Calculated properties

## IGZO (InGaZnO4) (P2/m, no. 10), Zn vacancy defect, Ga and Zn ordered in rows, charge -2, atom: O with 2 Ga at 1.83 to 1.96 Å and 1 Zn at 1.91 Å, 2.1 Å from the defect
HSE06 ΔSCF on r²SCAN geometries results
remark: such values missed their lab check
O 1s binding energy shift with respect to the corresponding site in the pristine bulk: -1.37 eV
ΔEB(O 1s) relative to the perfect-crystal O site average: -1.30 eV

## Ir(111), with a quarter layer of O in fcc hollows (2×2), O atom (in CO; bonded to C) of reacted COS (split into CO (on Ir) and S (on Ir)), coverage 0.98 per nm²
r²SCAN ΔSCF on r²SCAN+rVV10 geometries results
remark: not checked against measurements; other products may be lower
O 1s binding energy plus the adsorbate-free surface's work function minus the 1s binding energy of O bonded to C in gaseous COS: -2.55 eV
initial-state part of BE(O 1s) + Φ(adsorbate-free surface) − BE(1s of C-bonded O in COS gas): 0.50 eV
core-hole screening part of the O 1s CLS relative to O bonded to C in an isolated COS molecule, with the pre-adsorption surface work function added to the binding energy: -3.05 eV

## amorphous SiO2 capped with amorphous HfO2, O atom (bonded to 3 Hf at 2.07 to 2.31 Å and 1 Ti at 2.67 Å; bonded to the added Ti; 1.6 Å into the amorphous HfO2 from the interface) at Ti on Hf's site (charge -4; spin moment 2 μB; at the interface) in a stack
PBEsol ΔSCF on HSE06 geometries results
remark: atoms' shifts narrowly missed their lab check; one small model of the interface; the mean of any spin-split line; includes a wider rearrangement of the stack; atoms move off their sites
O 1s core-level shift relative to the same atom in the defect-free structure: -2.15 eV

## monoclinic HfO2(001) between TaN(001) electrodes, O atom (bonded to 2 Hf at 1.91 to 1.94 Å with an angle of 134°; 3.2 Å into the monoclinic HfO2(001) from the electrode's outer plane) in a stack
PBEsol ΔSCF on r²SCAN geometries results
remark: atoms' shifts narrowly missed their lab check; one small model of the interface; the stack has a lower, rebuilt form; the shift's zero is unsure by a few tenths of an eV
O 1s core-electron binding energy shift (ΔCEBE), zeroed at the mean 3 to 5.5 Å from the metal in the monoclinic HfO2(001) layer: -0.73 eV
O 1s ΔBE (initial-state part, ref. mean BE in m-HfO2(001) at 3–5.5 Å from the metal): -0.76 eV
O 1s final-state shift in BE vs. the average 3–5.5 Å from the metal in m-HfO2(001): 0.03 eV

## α-cristobalite SiO2(101) slab terminated by 2.4 Me3SiO and 2.4 OH groups per nm² of surface, O atom (bonded to C and Si of the surface; accepting an H bond from O) of reacted atomic O (turned into CH3O (with CH3 from the slab, on Si)), surface coverage 0.61 nm⁻²
PBEsol ΔSCF on r²SCAN+rVV10 geometries results
remark: not checked against measurements; one of several forms of this termination; other products may be lower
O 1s chemical shift referenced to the oxygen atom bonded to 2 H in the free H2O molecule: -2.47 eV

## In-Ga-Zn oxide (amorphous, 1:2:1 metal atomic ratio), O atom (neighbours Ga at 1.83 Å (which has 4 O), Ga at 1.89 Å (4 O), Zn at 1.92 Å (4 O); 2.41 Å from the defect) at an O vacancy (charge 0; the missing O was bonded to 3 Ga; nearest metals Ga at 1.5 Å, Ga at 1.7 Å, Ga at 2.6 Å, Ga at 3.4 Å and Zn at 3.4 Å)
LAK ΔSCF on r²SCAN geometries results
remark: not checked against measurements; a learned potential made the glass
ΔBE(O 1s) relative to the O mean in the defect-free film: 0.40 eV

## clean Ru(0001), O atom (in CH2O; bonded to C, and to 2 Ru of the surface) of the adsorbed product of the step OMe* → H2C=O* + H* (earlier: OMe is adsorbed alone), surface coverage 0.99 nm⁻²
RPBE ΔSCF on r²SCAN+rVV10 geometries results
remark: not checked against measurements; the product may have lower forms
core-level O 1s binding-energy shift (relative to O bonded to H and C in gaseous MeOH, after adding the adsorbate-free surface's work function): -3.52 eV

## SiO2 on Si(001) (model 2), O atom (bonded to 2 Si at 1.65 to 1.75 Å with an angle of 142°; 2.5 Å from the defect's centre; 2.1 Å into the Si from the interface) at a regular Si-Si bond with added H (charge -1; 1.6 Å into the Si from the interface) in a stack
HSE06 ΔSCF results
remark: atoms' shifts narrowly missed their lab check; one small model of the interface; includes this model's interface dipole
O 1s core-electron binding energy shift (ΔCEBE), zeroed at the interior average of the amorphous SiO2 film without the defect: -2.68 eV

## bare NiSi(010), in the setting Pnma, whose b is the shortest axis, O atom (in C2H3O; bonded to C, and to Si of the surface) of reacted acetic acid (split into C2H3O (on Ni and Si) and OH (on Si)), coverage 0.89 per nm²
PBEsol ΔSCF on r²SCAN+rVV10 geometries results
remark: not checked against measurements; the thin slab distorts; the surface is metastable, as it has a lower form; other products may be lower
O 1s binding energy plus the adsorbate-free surface's work function minus the 1s binding energy of O bonded to C in gaseous AcOH: -2.08 eV

## bare β-Si3N4(0001), O atom (bonded to H and C) of intact adsorbed acetic acid, coverage 0.67 per nm²
r²SCAN ΔSCF on r²SCAN+rVV10 geometries results
remark: not checked against measurements; the surface is metastable, as it has a lower form; at best metastable, as a reacted form is lower
O 1s core-level shift (CLS) from the O with H and C as bonded neighbors in an isolated AcOH molecule: -2.12 eV
initial-state part of the O 1s shift (relative to O bonded to H and C in gaseous AcOH): -0.56 eV
final-state (screening) part of the O 1s shift (relative to O bonded to H and C in gaseous AcOH): -1.56 eV

## amorphous indium zinc oxide with an atomic In:Zn ratio of 1:2, O atom (neighbours Zn at 1.99 Å (which has 4 O), In at 2.09 Å (5 O), In at 2.18 Å (6 O)), non-defective cell, melt-quench realization 1
HSE06 ΔSCF on r²SCAN geometries results
remark: not checked against measurements; a learned potential made the glass
ΔBE(O 1s) relative to the O mean in the defect-free film: -0.41 eV

## hexagonal lanthanum oxide (P-3m1, no. 164), complex formed by an O self-interstitial and an interstitial H atom, charge +1, on the O site with 6 La at 2.73 Å, atom: O with 1 H at 0.98 Å, 6 La at 2.74 to 2.99 Å and 1 O at 3.40 Å, 1.0 Å from the defect
PBEsol ΔSCF on r²SCAN geometries results
remark: such values missed their lab check
O 1s binding energy shift with respect to the corresponding site in the pristine bulk: 2.67 eV
ΔEB(O 1s) relative to the perfect-crystal O site average: 2.41 eV